zinc blende indium phosphide, Ge_i migration, 2+ charge state | CCSD(T) embedded in RPA+ | migration energy barrier for 3D percolation: 1.30 eV